crystal & symmetry & method & remark & result \\
\hline
GdIn3Ga8F36 & P-3 & r²SCAN & the magnetic order is undecided & largest atomic moment 6.83 μB; magnetisation 0.13 T; lead of parallel spins over the best other order 0.0 meV per magnetic atom \\
rhombohedral Ca$_6$Mg$_2$As$_2$Te$_5$ & R$\bar{3}$m & HSE06 & - & computed least direct gap 2.91 eV; computed band gap with spin-orbit coupling 1.84 eV \\
monoclinic Tl$_2$TaV$_5$O$_{16}$ & Pm & r²SCAN & - & computed least direct gap 2.12 eV \\
tetragonal Li$_2$SrRuSi & P4/nmm & r²SCAN & - & net magnetic moment 0.00 μB per atom \\